formula  case  method  remark  result
2H-MoTe2 (P63/mmc) with Nb on 4.17% of the Mo sites (5.4×10²⁰ cm⁻³)  bulk layered crystal, periodic array of neutral dopants, at the undoped r2SCAN+rVV10 lattice, no spin-orbit coupling  r2SCAN on r2SCAN+rVV10 geometries  not checked against measurements  carrier group velocity at the Fermi surface divided by that of the pristine host band, corrected for the array's zone folding 0.95; Bloch spectral weight of the unfolded band at the Fermi level EF 83 %; Nb band character at EF 5.1 %; band weight on replaced host atom (undoped, at FS) 2.9 %
AlAs (space group F-43m) doped with C to 1.4×10²¹ cm⁻³ (6.25% substitution of As)  periodic array of neutral dopants, at the undoped r2SCAN lattice, no spin-orbit coupling  r2SCAN  not checked against measurements  carrier group velocity at the Fermi surface divided by that of the pristine host band, corrected for the array's zone folding 0.99; Bloch spectral weight of the unfolded band at the Fermi level EF 88 %; C band character at EF 1.6 %; band weight on replaced host atom (undoped, at FS) 5.1 %
cubic BN (F-43m) with Si on 1.56% of the B sites (1.3×10²¹ cm⁻³)  periodic array of neutral dopants, at the undoped r2SCAN lattice, no spin-orbit coupling  TASK on r2SCAN geometries  not checked against measurements  carrier group velocity at the Fermi surface divided by that of the pristine host band, corrected for the array's zone folding 1; Bloch spectral weight of the unfolded band at the Fermi level EF 96 %; Si band character at EF 6.3 %; band weight on replaced host atom (undoped, at FS) 0.9 %
Pmc21 MgZnO2 doped with 1.3×10^21 cm^-3 Al on Zn sites (6.25% substitution)  ordered alloy, periodic array of neutral dopants, at the undoped r2SCAN lattice, no spin-orbit coupling  LAK on r2SCAN geometries  not checked against measurements  carrier group velocity at the Fermi surface divided by that of the pristine host band, corrected for the array's zone folding 1; Bloch spectral weight of the unfolded band at the Fermi level EF 99 %; Al band character at EF 0.8 %; band weight on replaced host atom (undoped, at FS) 2.0 %
Zn2SnO4 (P4122) with 3.12% of the Zn atoms replaced by Hf (7.7×10²⁰ cm⁻³)  periodic array of neutral dopants, site beside 6 O, at the undoped r2SCAN lattice, no spin-orbit coupling  r2SCAN  not checked against measurements  carrier group velocity at the Fermi surface divided by that of the pristine host band, corrected for the array's zone folding 0.99; Bloch spectral weight of the unfolded band at the Fermi level EF 99 %; Hf band character at EF 0.5 %; band weight on replaced host atom (undoped, at FS) 0.5 %
InGaZnO4 (space group R3m) with 1.56% I substitution on the O sublattice (7.7×10²⁰ cm⁻³)  crystal with Ga and Zn in separate layers, periodic array of neutral dopants, site beside 1 Ga and 3 Zn, at the undoped r2SCAN lattice, no spin-orbit coupling  TASK on r2SCAN geometries  not checked against measurements  carrier group velocity at the Fermi surface divided by that of the pristine host band, corrected for the array's zone folding 1.04; Bloch spectral weight of the unfolded band at the Fermi level EF 96 %; I band character at EF 1.1 %; band weight on replaced host atom (undoped, at FS) 0.7 %
AlN (space group P6_3mc) doped with 6.7×10²⁰ cm⁻³ of S replacing 1.39% of the N atoms  periodic array of neutral dopants, at the undoped r2SCAN lattice, site symmetry m, no spin-orbit coupling  r2SCAN  not checked against measurements  zone-folding-corrected conduction-band group velocity relative to the undoped band's, at the Fermi level that one electron per dopant would give 0.94; Bloch spectral weight of the unfolded CB where EF would lie if each dopant donated one electron 87 %; S character of the conduction band at the Fermi level corresponding to one electron per dopant 1.3 %; projected weight of the undoped conduction band on the atom to be replaced, at the level one electron per dopant would reach 0.7 %
Ti-doped Si3Ge (P-4m2, 2.08% of Si sites substituted, 7.5×10²⁰ cm⁻³)  ordered alloy, periodic array of neutral dopants, site beside 2 Si and 2 Ge, at the undoped r2SCAN lattice, no spin-orbit coupling  HSE06 on r2SCAN geometries  not checked against measurements  zone-folding-corrected conduction-band group velocity relative to the undoped band's, at the Fermi level that one electron per dopant would give 0.73; Bloch spectral weight of the unfolded CB where EF would lie if each dopant donated one electron 61 %; Ti character of the conduction band at the Fermi level corresponding to one electron per dopant 41 %; projected weight of the undoped conduction band on the atom to be replaced, at the level one electron per dopant would reach 1.5 %
SiC (polytype 4H, P63mc) with 7.6×10²⁰ cm⁻³ of Mg impurities at 1.56% occupancy of the C sublattice  periodic array of neutral dopants, site beside 4 Si (hexagonal), at the undoped r2SCAN lattice, site symmetry m, no spin-orbit coupling  HSE06 on r2SCAN geometries  not checked against measurements; another form is close in energy, and other methods may prefer it  valence-band velocity renormalisation factor relative to the pristine band, unfolded, at one hole per dopant 0.86; spectral weight remaining in the unfolded VB where the Fermi level would lie for one hole per dopant 80 %; share of the band on Mg in the valence band at the level that one hole per dopant would reach 0.5 %; undoped-host share of the valence band on the replaced atom at the Fermi level for one hole per dopant 1.2 %
2H-MoS2:N (P63/mmc, [N] = 7.7×10²⁰ cm⁻³, 2.08% of S sites)  bulk layered crystal, periodic array of neutral dopants, at the undoped r2SCAN+rVV10 lattice, no spin-orbit coupling  r2SCAN on r2SCAN+rVV10 geometries  not checked against measurements; the mass is rough, as the band is strongly mixed  carrier group velocity at the Fermi surface divided by that of the pristine host band, corrected for the array's zone folding 0.86
BP (space group F-43m) doped with Te to 1.3×10²¹ cm⁻³ (3.12% substitution of P)  periodic array of neutral dopants, at the undoped r2SCAN lattice, no spin-orbit coupling  r2SCAN  not checked against measurements  carrier group velocity at the Fermi surface divided by that of the pristine host band, corrected for the array's zone folding 0.99; Bloch spectral weight of the unfolded band at the Fermi level EF 98 %; Te band character at EF 5.3 %; band weight on replaced host atom (undoped, at FS) 1.9 %
AlSb (F-43m) with Mg replacing 3.12% of the Al atoms (5.4×10²⁰ cm⁻³)  periodic array of neutral dopants, at the undoped r2SCAN+rVV10 lattice, no spin-orbit coupling  HSE06 on r2SCAN geometries  not checked against measurements  carrier group velocity at the Fermi surface divided by that of the pristine host band, corrected for the array's zone folding 0.97; Bloch spectral weight of the unfolded band at the Fermi level EF 91 %; Mg band character at EF 0.6 %; band weight on replaced host atom (undoped, at FS) 0.4 %